{"formula": "rhombohedral Bi2Se3", "sg": "R-3m", "case": "As on Se's site, on the 6c site with 3 Bi neighbours at a mean 2.85 Å", "xc": "r2SCAN+rVV10", "closest arsenic–selenium distance, charge state +5 [angstrom]": 2.40, "As dopant offset from the lattice site at q = +5 [angstrom]": 1.62}